Calculated properties

Crystal, Space group, Case, Theory, Remark, Result
monoclinic Sc6Co3As2P, "C2, No. 5", -, r²SCAN, -, bulk modulus 112 GPa
TiSi3C4, Amm2, "neutral Li interstitial, 64-atom cell, from the pure elements", SCAN, doubtful: it includes the strain energy of another functional's geometry, formation energy 1.10 eV